Simulation summary

When the hafnium zirconium titanium oxide Hf2ZrTiO8 [Pm, No. 6] (+3% [001] uniaxial strain) is calculated with PBEsol, the CBM effective mass is 1.33 m_e.
When Ga5As2Sb3 [I-4m2] is calculated with evGW0@r2SCAN, the calculated energy gap is 1.0 eV.
When PbVS3 [Cmc21] is calculated with HSE06, the magnetization M is 0.2 μB per atom.
We ran r2SCAN on La5Ag4Cd intermetallic [P4/mmm, No. 123] (+2% biaxial strain parallel to (001)) and found that its calculated energy gap is 0.0 eV.
When ZnY2Pd3 intermetallic [P4/mmm, No. 123] (at the lattice parameters of MgY2Pd3) is calculated with HSE06 (remark: doubtful: the k-mesh, or the interpolation on it, may be too coarse), the N(E) within ~0.2 eV of EF is 0.490 states/eV per atom.
When TiWIr6 [P-6m2] is calculated with HSE06, the C33 is 753.4 GPa, the C44 is 189.3 GPa, the Poisson's ratio (Voigt–Reuss–Hill average) is 0.248, the longitudinal sound velocity vl (polycrystalline) is 5.738 km s⁻¹, the transverse elastic wave velocity in the polycrystal is 3.323 km s⁻¹ and the elastic-constant Debye temperature TD is 453.9 K.
When HgZn4S2Te3 [Cm, No. 8] is calculated with LAK (remark: doubtful: it includes the strain energy of another functional's geometry), the E_form is -0.6 eV per atom.
When the zirconium niobium tantalum silicide Zr3NbTa6Si8 [P1, No. 1] is calculated with HSE06, the N(E) within ~0.4 eV of EF is 0.334 states/eV per atom.
When CdLi2SiTe4 [I-42m, No. 121] (-0.75% [001] uniaxial strain) is calculated with r2SCAN, the atomic volume is 30 Å^3/atom.
When the iridium cobalt palladium silicide Ir2CoPdSi2 [P3m1, No. 156] (-1% biaxial strain parallel to (0001)) is calculated with r2SCAN, the N(E) within ~0.4 eV of EF is 0.495 states/eV per atom, the spin polarization near the Fermi level is -25.25 %, the largest local magnetic moment (spin contribution) is 1.650 μ_B, the strain energy is 3.116 meV atom⁻¹ and the direction-averaged in-plane stress σip (positive for tension) is -3.651 GPa.
When AlInIr2Ti2Mg2 [P-4m2, No. 115] is calculated with r2SCAN, the strong-absorption onset (α = 10 μm⁻¹) is 1.502 eV, the R(589 nm) is 58.35 %, the optical constant n at 589 nm is 5.535, the 589 nm extinction coefficient is 3.232, the optical constant n at 193 nm is 1.545 and the 193 nm extinction coefficient is 2.157.
When rutile SnO2 [P42/mnm] is calculated with GLLB-SC, the direction-averaged hole mass mh (harmonic mean) is 1.818 m_e.